Calculated properties

r2SCAN meta-GGA gives the Y_Hf-Zr_Hf complex in ferroelectric orthorhombic hafnium oxide (remark: the host may rearrange around Y_Hf(+1)) a binding energy E_b for Y_Hf⁺ + Zr_Hf⁰ -> (Y_Hf–Zr_Hf)⁺ (energy released on pairing) of 0.01 eV.